Computed values

HSE06 hybrid DFT run on Ni6InSn [P-6m2] finished: calculated bandgap energy = 0.0 eV
HSE06 hybrid DFT run on Ga2AsSb [P-4m2, No. 115], (001) biaxial strain, ε = +1.5% finished: calculated bandgap energy = 0.7 eV [experiment: unstrained GaAs0.5Sb0.5 (alloy, F-43m): band gap 0.81 eV]
Hartree-Fock run on Ba5SrS2Se4 [C2/m, No. 12] finished: calculated bandgap energy = 8.7 eV
N12-SX run on HgZnSe2 [P-4m2, No. 115], at 3 gigapascals finished: calculated bandgap energy = 1.0 eV
HSE06 hybrid DFT run on MgZnO2 [Cmmm, No. 65] finished: calculated bandgap energy = 3.8 eV [experiment: Mg0.5Zn0.5O (alloy): band gap 4.5 eV (film)]
DD-r2SCANH run on InGa7Se6S2 [P3m1, No. 156] finished: calculated bandgap energy = 2.1 eV
DFT (PBEsol) run on LaSc2In2N5 [Imm2, No. 44] finished: calculated bandgap energy = 0.7 eV
HSE12s run on cuprous oxide [Pn-3m, No. 224], uniaxial [111] strain of +1.5% finished: calculated bandgap energy = 2.3 eV [experiment: unstrained Cu2O (Pn-3m): band gap 2.1 eV (direct)]